Simulation summary

| Compound | System | Method | Remark | Work function change upon coating [eV] |
|---|---|---|---|---|
| clean (110) facet of RuAl | ordered monolayer of the thiol C18H38S (R-SH → RS* + ½ H2, R = octadecyl), 5.32 × 10¹⁴ molecules/cm², 2 per cell | rev-vdW-DF2 | this kind of calculation missed its lab check; r2SCAN+rVV10's magnetism here may be an artefact; such changes were mostly too negative | -1.47 |
| bare NiAl(110) | ordered monolayer of the alkyne C20H38 (R-C≡CH → RCC* + ½ H2, R = octadecyl), 4.33 molecules per nm², 1 per cell | r²SCAN+rVV10 on rev-vdW-DF2 geometries | this kind of calculation missed its lab check; such changes were mostly too negative | -1.50 |